Calculated properties

Within PBE+D3(BJ), In4NPAs2 [Cm, No. 8] (remark: doubtful: it includes the strain energy of another functional's geometry) is found to have an E_rel (reference: Pm ordering, 62% unlike pairs) of 15.25 meV per atom. Within PET-OMat-S (machine-learned potential), In2GaAlP2As2 [Pm, No. 6] (46% unlike-species pairs, Pm ordering) is found to have an E_rel (reference: Pm ordering, 62% unlike pairs) of 20.15 meV per atom.